First-principles data

Crystal  Symmetry  Case  measured  Method  Result
Tl₂ZnF₄  I4/mmm, No. 139  -  -  r2SCAN meta-GGA  density ρ 7.79 g/cm3; energy relative to competing phases -2 meV/atom; energy of cohesion 3.53 eV per atom
SrBi₂O₆  P3̄1m, No. 162  -  -  mBJ  calculated offset of the smallest direct gap above E_g from the modified Becke–Johnson (mBJ) potential 0.09 eV
CaPdH₂  P4/mmm, No. 123  -  -  r2SCAN+rVV10  average volume per atom 11.8 Å³ per atom
AcSBr  R3̄m, No. 166  -  -  r2SCAN+rVV10  density ρ 5.94 g/cm3; energy of cohesion 5.27 eV per atom
beta-BaCu₄S₃  -  -  -  r2SCAN meta-GGA  density ρ 5.84 g/cm3; energy of cohesion 4.07 eV per atom
Pt3Ga3Ge4  Im-3m  -  -  r2SCAN meta-GGA  density ρ 10.52 g/cm3; energy of cohesion 4.46 eV per atom; DOS at the Fermi level 0.246 per eV per atom
Au₂CuAl  Fm3̄m, No. 225  -  -  r2SCAN meta-GGA  density ρ 13.31 g/cm3; energy relative to competing phases -2 meV/atom; energy of cohesion 3.84 eV per atom; DOS at the Fermi level 0.25 per eV per atom
+1%-strained Ga₃InAs₄  -  -  -  golden rule with model ε(q) on k·p from HSE with spin-orbit coupling, exact exchange interpolated by composition  log10 of the direct Auger recombination coefficient for electrons -30.60 cm⁶/s
B2 ScPt(211) surface  Pm3̄m, No. 221  -  -  r2SCAN meta-GGA  WF 3.42 eV
Pt₅Bi  C2/m, No. 12  -  -  r2SCAN+rVV10  calculated E_g 0.00 eV
scandium oxysulfide  P6₃/mmc, No. 194  -  formation enthalpy -1828 kJ/mol (hexagonal, 298 K)  r2SCAN+rVV10  ΔE_f -3.39 eV per atom
BaLu₄In₅  P4/mmm, No. 123  -  -  DFT (PBE)  calculated E_g 0.00 eV
crystal of GaN grown at anion share 0.8 and a temperature of 1150 °C, with zinc doping of 10^15 per cm³  -  -  -  Ours   (r2SCAN)  300 K Fermi level 0.303 eV
SiC: 4H-SiC with 1 N added, and 1 C and 1 Si removed, in charge state −1, structure 7ba252  -  -  -  Ours   (PBEsol)  energy relative to the starting structure -1.75 eV
Mo₅Ge₃  I4/mcm, No. 140  -  -  r2SCAN meta-GGA  average volume per atom 15.0 Å³ per atom
BaAl₂Si₂  I4/mmm, No. 139  -  -  DFT (PBEsol)  ΔE_f -0.34 eV per atom
homoepitaxial growth of Ag on Ag(100) strained by +2%, at 410 K and a flux of 100 ML s⁻¹  -  -  -  DFT (PBE)  activation energy for terrace diffusion 0.469 eV; downward interlayer diffusion barrier 0.453 eV
YNiP(101̄2) surface  P6₃/mmc, No. 194  -  -  r2SCAN meta-GGA  E_ad (intact CH₄, r2SCAN) -0.18 eV; final-state energy for CH₄ dissociation onto adjacent sites (r2SCAN) -0.32 eV
YbRhGe  Pnma  -  -  r2SCAN meta-GGA  average volume per atom 18.4 Å³ per atom
Ag–0.12% Bi with a grain size of 80 nm and Σ5(100) twist grain boundaries  -  -  -  DFT (PBE)  E_seg -0.271 eV
CdBe₃Se₄  I4̄2m, No. 121  neutral cadmium vacancy defect  -  r2SCAN+rVV10  M_tot(with vacancy) − M_tot(pristine) 1.82 Bohr magnetons
CCH/H/N-terminated 3C-SiC(111) (C face, θ = 1/3 each)  -  -  -  DFT (PBEsol)  ΔE_graft -0.346 eV per site
ordered Sn₀.₅Si₀.₅S₂(001) surface  C2/m, No. 12  -  -  r2SCAN+rVV10  VBM depth below vacuum 6.59 eV
Mo₅N₆  P6₃/mcm, No. 193  -  -  r2SCAN meta-GGA  density ρ 8.16 g/cm3; energy of cohesion 5.64 eV per atom; DOS at the Fermi level 0.05 per eV per atom
BaYCuTe₃  Cmcm, No. 63  -  -  r2SCAN+rVV10  energy relative to competing phases -34 meV/atom
ScZrP2  R-3m  -  -  r2SCAN meta-GGA  ΔE_f -1.63 eV per atom
(CH3)3SiN(CH3)2 at a process temperature of 200 °C  -  -  -  B3LYP-D3(BJ) energies with OrbMol vibrations in transition-state theory  log10 selectivity towards oxide 9.29
tris(dimethylamino)methylsilane at 140 °C  -  -  -  PySCF (B3LYP, small basis)  oxide-surface transition-state energy 0.74 eV; energy change for the reaction on oxide -0.75 eV; log10 selectivity towards oxide 12.4
RbNaMg₂H₆  P4/mmm, No. 123  -  -  r2SCAN meta-GGA  energy relative to competing phases 21 meV/atom
Nd3CuAl5  P2/m  -  -  r2SCAN meta-GGA  ΔE_f -0.48 eV per atom
NiCuSi  Pnma, No. 62  -  -  r2SCAN meta-GGA  ΔE_f -0.23 eV per atom
Eu₂O₂(CO₃)  C2, No. 5  -  -  r2SCAN meta-GGA  density ρ 6.33 g/cm3; energy relative to competing phases 39 meV/atom; energy of cohesion 5.87 eV per atom; DOS at the Fermi level 0.15 per eV per atom